DFT results

hydroxylated monoclinic HfO2(-111) with terminal and bridging OH densities of 2.3 and 2.3 nm⁻² respectively, band of the O-H stretch of OH bonded to Hf (one mode per cell) at the reacting site before the step O-H* + HfCl4 → O-HfCl3* + HCl, 1.3 nm² surface cell by r2SCAN+rVV10 (remark: not checked against measurements) => infrared intensity per cell for polarization perpendicular to the surface 12 km/mol
hydroxylated α-Al2O3 substrate, (0001) face, bridging OH site density 15.3 nm⁻², reaction O-AlMe2* + O → O-AlMe(CH2)* + OH (hydrogen abstraction by a radical; following O-H* + AlMe3 → O-AlMe2* + CH4; the grafted Al is bonded to one O and one OH of the surface), 1.37 nm² supercell by r2SCAN+rVV10 (remark: not checked against measurements; no saddle was found) => reaction barrier referenced to the starting point of the path 0.00 eV, energetic span δE, max(Ej − Ei) with state j after state i, desorption included 0.52 eV
ThSi2-type yttrium disilicide [I41/amd, tetragonal], DFT-r2SCAN optimised crystal structure by PBEsol + Boltzmann transport with a constant mean free path (remark: the same calculation in r2SCAN missed its lab check) => weak-field ordinary Hall coefficient at 295 K with the magnetic field along the a axis -1.70 ×10⁻¹⁰ m³/C, weak-field ordinary Hall constant at 295 K for a c-axis field (positive if hole-like) -5.54 ×10⁻¹⁰ m³/C, ordinary RH at 295 K (low-field limit, directional average, negative if electron-like) -2.98 ×10⁻¹⁰ m³/C
gas-phase reaction MoOCl4 + Si(NH2)(OSiH3)3 → MoO(NH2)Cl3 + SiCl(OSiH3)3, second reactant: a molecular model of an amino group on oxide; surface modeled: silicon oxynitride by transition-state theory with Eckart tunneling on PBE0-D3(BJ)//ωB97X-D3(BJ) (remark: not checked against measurements) => log10 of the high-pressure-limit rate constant (cm³ molecule⁻¹ s⁻¹) at 100 °C -20.8, log10 of the high-pressure-limit rate constant (cm³ molecule⁻¹ s⁻¹) at 200 °C -20.2, log10 of the high-pressure-limit rate constant (cm³ molecule⁻¹ s⁻¹) at 300 °C -19.8, log10 of the high-pressure-limit rate constant (cm³ molecule⁻¹ s⁻¹) at 400 °C -19.4
gas-phase dissociative electron attachment e⁻ + AlMe2(CF3) → AlMe(CF3)⁻ + CH3 by PBE0-D3(BJ)//ωB97X-D3(BJ) (remark: not checked against measurements) => reaction threshold energy from thermochemistry at 0 K 1.85 eV
single Mo adatom on the Ta(110) surface alloy with 25 at.% Pt in the outermost layer by transition-state theory on RPBE with r2SCAN+rVV10's prefactor (remark: not checked against measurements; the added element's arrangement is assumed) => hopping rate per path in the easiest direction at 25 °C 3.4e-10 s⁻¹, hopping rate per path in the easiest direction at 100 °C 1e-05 s⁻¹, hopping rate per path in the easiest direction at 250 °C 1.4 s⁻¹, hopping rate per path in the easiest direction at 400 °C 930 s⁻¹
gaseous AlMe(nBu), name: butyl(methyl)aluminium by ωB97M-V//ωB97X-D3(BJ) => Al 3p component of the MO hosting the attached electron after geometry relaxation of the anion 38 %, Al 3s component of the MO hosting the attached electron after geometry relaxation of the anion 32 %, C 2p component of the MO hosting the attached electron after geometry relaxation of the anion 12 %, H 1s component of the MO hosting the attached electron after geometry relaxation of the anion 6 %, C 2s component of the MO hosting the attached electron after geometry relaxation of the anion 4 %, excess-electron orbital weight outside the occupied free-atom shells (relaxed anion) 9 %
amorphous gallium-zinc oxide (1:1 Ga:Zn), Zn atom (bonded to 4 O; 2.74 Å from the defect) at an O vacancy (charge 0; the missing O was bonded to 1 Ga and 3 Zn; nearest metals Ga at 1.6 Å, Zn at 1.8 Å, Zn at 2.5 Å, Zn at 2.7 Å and Ga at 3.6 Å) by r²SCAN (remark: such values missed their lab check; a learned potential made the glass) => C_Q (e²qQ/h) of ⁶⁷Zn 25.2 MHz, η (EFG) 0.74
HCl adsorbed on hydroxylated MgO(111), with 13.1 bridging OH per nm², coverage 1.09 per nm², reacted: split into Cl (unbound) and H (on O), 1 Cl-H bond opened by rev-vdW-DF2//r2SCAN+rVV10 (remark: not checked against measurements; other products may be lower) => reactive adsorption energy from the gas (negative if exothermic) -1.04 eV
Si(111), with one H on each top Si atom, etch step (*Si)Si(OH)3 + H2O2(g) → *Si(OH) + Si(OH)4(g) (H2O2 breaking the last Si-Si back bond; once the site has reacted with 2 H2O), 1.15 nm² cell by HSE06-D3(BJ)//r2SCAN+rVV10 (remark: its k-points omit Γ, so the gap may be too wide; may include the relief of strain in an etched pit) => calculated thin-slab band gap including surface states after the reaction step and removal of any gaseous product 1.92 eV, highest occupied energy level of the slab relative to vacuum after the reaction step and removal of any gaseous product -5.34 eV, position of the slab's lowest empty electronic level after the step and loss of any gaseous product (vacuum level set to zero) -3.42 eV
unpassivated Mo(110) surface, reaction OMe* → H2C=O* + H* (ligand's decomposition on a metal; following MeOH → OMe* + H), 1.12 nm² supercell by rev-vdW-DF2//r2SCAN+rVV10 => activation barrier 0.88 eV, barrier for the reverse reaction 0.68 eV
stack of monoclinic HfO2(001) on amorphous SiO2, at interface 2 by r²SCAN (remark: one small model of the interface; the same calculation in HSE06 missed its lab check) => valence band offset (VBM of monoclinic HfO2 less that of amorphous SiO2) 0.50 eV, conduction band offset (CBM of amorphous SiO2 less that of monoclinic HfO2) 1.28 eV
unimolecular decomposition of the isolated In(SiCl3)Cl2 cation to InCl2 + SiCl3⁺ by ωB97M-V//ωB97X-D3(BJ) (remark: not checked against measurements) => dissociation energy at 0 K 0.71 eV
the gas-phase dissociative ionization e⁻ + Co(CO)(NO)(PF3) → Co(NO)(PF3) + CO⁺ + 2 e⁻ by B2GP-PLYP-D3(BJ)//ωB97X-D3(BJ) (remark: not checked against measurements) => reaction threshold energy from thermochemistry at 0 K 15.62 eV
amorphous InGaZnO4 of low density (4.75 g/cm³), In atom (bonded to 6 O; 2.48 Å from the defect) at interstitial H (charge +1; as a hydroxyl; nearest metals Zn at 2.4 Å, In at 2.5 Å, Zn at 2.6 Å, Ga at 3.3 Å and Ga at 3.7 Å) by r²SCAN (remark: such values missed their lab check, which had only other elements; a learned potential made the glass) => ¹¹⁵In nuclear quadrupole coupling constant (C_Q) 260 MHz, η (EFG) 0.19
Cl-doped puckered GeS monolayer, Cl on the S sublattice, free-standing by rev-vdW-DF2 (remark: the same atoms are lower as another defect; such values missed their lab check) => (+/0) charge transition level above the VBM 1.10 eV, (+/0) charge transition level below the CBM 0.56 eV, position of the +1/0 defect transition level relative to E_vac -4.06 eV, (0/−) charge transition level above the VBM 1.11 eV, (0/−) charge transition level below the CBM 0.54 eV, position of the 0/-1 defect transition level relative to E_vac -4.04 eV